With r2SCAN+rVV10, we obtain for LaO (I-43m) an average Bader volume of La of 35.3 Å³ and an average Bader volume of O of 16.3 Å³.
With r2SCAN, we obtain for SrMg₂₂Ga₆ (Fm-3m) an average Bader volume of Sr of 20.6 Å³, an average Bader volume of Mg of 13.6 Å³ and an average Bader volume of Ga of 52.8 Å³.
Calculations on La₂PSe (Pmmn) with r2SCAN+rVV10 yield an average Bader volume of La of 22.9 Å³, an average Bader volume of P of 32.4 Å³ and an average Bader volume of Se of 33.3 Å³.
Calculations on HfTiPdAg (P4mm) with r2SCAN yield an average Bader volume of Hf of 17.1 Å³, an average Bader volume of Ti of 13.5 Å³, an average Bader volume of Pd of 19.8 Å³ and an average Bader volume of Ag of 19.5 Å³.
With r2SCAN, we obtain for Nd(IO₃)₃ (P2₁/c) an average Bader volume of Nd of 16.1 Å³, an average Bader volume of I of 16.3 Å³ and an average Bader volume of O of 15.2 Å³.
With r2SCAN, we obtain for Ba₄Rh₃Cu (Pmm2) an average Bader volume of Ba of 30.6 Å³, an average Bader volume of Rh of 31.3 Å³ and an average Bader volume of Cu of 25.6 Å³.
With r2SCAN+rVV10, we obtain for CsNb₄Br₁₁ (Pmma) an average Bader volume of Cs of 37.3 Å³, an average Bader volume of Nb of 14.5 Å³ and an average Bader volume of Br of 30.8 Å³.
Calculations on Cs2RbAu3Sb2 (R-3m) with r2SCAN+rVV10 yield an average Bader volume of Cs of 36.4 Å³, an average Bader volume of Rb of 33.5 Å³, an average Bader volume of Au of 31.2 Å³ and an average Bader volume of Sb of 41.2 Å³.
Calculations on Sr₂NiPt₄Sn₃ (P-4m2) with r2SCAN yield an average Bader volume of Sr of 18.7 Å³, an average Bader volume of Ni of 15.3 Å³, an average Bader volume of Pt of 26.5 Å³ and an average Bader volume of Sn of 20.4 Å³.
With r2SCAN, we obtain for K₃Sb₇O₉S₃ (P6₃) an average Bader volume of K of 19.5 Å³, an average Bader volume of Sb of 22.1 Å³, an average Bader volume of O of 16.0 Å³ and an average Bader volume of S of 31.4 Å³.
With r2SCAN, we obtain for Mg8RhBi2 (C2/m) an average Bader volume of Mg of 9.3 Å³, an average Bader volume of Rh of 66.4 Å³ and an average Bader volume of Bi of 55.0 Å³.
Calculations on ZrRhGa₄ (Cmcm) with r2SCAN yield an average Bader volume of Zr of 15.7 Å³, an average Bader volume of Rh of 19.1 Å³ and an average Bader volume of Ga of 16.3 Å³.